CoAg4Sn (C2/m, #12) / PBEsol / D(E) averaged from about 0.2 eV below to about 0.2 eV above E_F: 0.602 states/eV per atom / DOS spin polarization near E_F: -47.03 % / Hill-averaged shear modulus G_H: 28.42 GPa / Young's modulus (Voigt–Reuss–Hill average): 78.85 GPa / maximum atom-resolved spin moment: 1.446 μB / ν (Hill average): 0.387
A15 V3Ga, ε_biax = +3% in the (001) plane, all other strains zero / PBEsol / frequency of the lowest Γ-point optical mode (negative values denote imaginary frequencies): 35.41 1/cm
Li3NbO4 (I4/mmm, #139), -0.75% (110) biaxial strain / r2SCAN+D3(BJ)-ATM (remark: without LO-TO splitting) / highest phonon wavenumber at q = 0 (without LO–TO splitting): 704 1/cm
ordered Hf0.5Ti0.5Al2 (F-43m, #216) / PBEsol / D(E) averaged from about 0.2 eV below to about 0.2 eV above E_F: 0.392 states/eV per atom / Hill-averaged shear modulus G_H: 97.90 GPa / Young's modulus (Voigt–Reuss–Hill average): 231.3 GPa / elastic stiffness c11: 259.8 GPa / elastic stiffness c12: 51.54 GPa / elastic stiffness c44: 93.96 GPa
Sn2Cd2STe2Se (Pm, #6), using the Sn2Ge2STe2Se cell parameters / r2SCAN+rVV10 / frequency of the lowest Γ-point optical mode (negative values denote imaginary frequencies): 22.53 1/cm
half-Heusler ScPtBi / PET-OMAD-S (machine-learned potential) / cell volume per atom: 22.3 Å³/atom
Ca3GeO5 (P-43m) / HSE06 / density ρ: 3.499 g/cm^3 / ⟨d_NN⟩: 2.041 Å / cell parameter a: 5.059 Å / mean bond length between the Ca site and its 6 nearest neighbours: 2.429 Å [lab value: Ca3GeO5 (triclinic, P-1): density = 3.55 g/cm³]
ordered Al0.75Ga0.25Sb (P-43m, #215) / PET-OMat-S (machine-learned potential) / cell volume per atom: 30.2 Å³/atom
L-Mg2NF / LAK / computed VBM–CBM gap: 3.13 eV
Sn8PbSi (I-4, #82) / PBEsol / cell volume per atom: 33.7 Å³/atom
Cu3Au-type TiPt3, uniaxial strain ε = -2% along [111] / PET-OMat-S (machine-learned potential) / strain energy per atom: 6.612 meV atom⁻¹ / tension-positive uniaxial stress: -6.995 GPa
NaSr2AcTe4 (P2/m, #10) / r2SCAN / effective mass of electrons: 0.41 m0
Sr3Si5 (P-62m, #189) / LDA / computed VBM–CBM gap: 0.00 eV
CsKZn2P2 (P-3m1, #164) / WC (remark: doubtful: it includes the strain energy of another functional's geometry) / ΔH_f: -0.44 eV atom⁻¹
CoBiTe (Pmn21) / SevenNet-0 (machine-learned potential) (remark: doubtful: it relaxed to a cell whose proportions differ from the given one's by over 8%) / B_0: 81 GPa
AgAlS2 (Pna21, #33), P = 2 GPa / r2SCAN+D4 / computed direct gap E_g,dir: 2.792 eV [lab value: AgAlS2 (chalcopyrite, I-42d) at ambient pressure: band gap = 3.13 eV]
CaScSe2 (R-3m, #166), using the CaYSe2 cell parameters / PBEsol / ρλ perpendicular to the c-axis: 15.24 10⁻¹⁶ Ω m² / product of resistivity and electron mean free path along the c direction: 26.55 10⁻¹⁶ Ω m²
Ag2MnSiS3Se (Cm, #8) / HSE06 / ΔH_f: -0.63 eV atom⁻¹
K2CdBr2Cl2 (C2/m) / vdW-DF2 / cell volume per atom: 32.3 Å³/atom
CdGaSbSe (R3m, #160), -3% (0001) biaxial strain / PBEsol+D3 (remark: doubtful: the gap is so narrow that the bands may be crossed or inverted) / computed VBM–CBM gap: 0.02 eV
LaYRhGe (Amm2, #38) / PET-MAD-S 1.6 (machine-learned potential) / B_0: 73 GPa
Ba2NiPt2 (P-3m1, #164) / rMS-RPBEl / D(E) averaged from about 0.4 eV below to about 0.4 eV above E_F: 0.789 states/eV per atom / energy of mixing ΔE_mix (reference states: Ba2Ni3 and Ba2Pt3, both in space group P-3m1): -41.07 meV atom⁻¹
Mg2CdHgSSe3 (Amm2) / SG4 / B_0: 51 GPa
Ti2VB2 (P4/mbm) / PET-MAD-S 1.6 (machine-learned potential) / ΔH_f: -0.72 eV atom⁻¹